Computed values

When a Si atom (in C4H12N2Si; bonded to 2 N, and to O of the surface) of the adsorbed product of the step O-SiH(NMe2)2* + H → O-Si(NMe2)2* + H2 (earlier: SiH(NMe2)3 binds at O-H and loses NMe2 as HNMe2) on α-cristobalite SiO2 (101) with silanol number α_OH = 4.9 nm⁻² (single silanols) (0.61 nm⁻² coverage) is calculated with r2SCAN ΔSCF on r2SCAN+rVV10 geometries (remark: its lab check passed, but had no case like this; the product may have lower forms), the Si 2p3/2 BE (vs. E_vac of the adsorbate-free surface, one-point calibration to experiment) is 106.93 eV, the E_B(Si 2p3/2) − E_B(substrate Si 2p3/2) is -1.72 eV, the initial-state part of BE(Si 2p3/2) − BE(substrate Si 2p3/2) is -1.04 eV and the final-state component of the Si 2p3/2 CLS (referenced to the substrate line) is -0.68 eV.

We ran PBEsol ΔSCF on r2SCAN+rVV10 geometries on a surface Si atom (bonded to 3 Si, and to Cl of the adsorbate; 0.3 Å below the adsorbate-free surface's top heavy atom) beside the adsorbed product of the step SiMe3Cl → SiMe3* + Cl* on Si(100)-p(2×2) (clean, buckled dimers) (0.85 nm⁻² coverage) (remark: its lab check passed, but had no case like this; the product may have lower forms) and found that its Si 2p3/2 BE (vs. E_vac of the adsorbate-free surface, one-point calibration to experiment) is 105.08 eV and its E_B(Si 2p3/2) − E_B(substrate Si 2p3/2) is 0.74 eV.